When a neutral Se interstitial in CsKSeF6 (P312) (27-atom cell) is calculated with LDA, the calculated widest gap near the Fermi level is 3.452 eV and the calculated gap between filled and empty levels is 0.000 eV.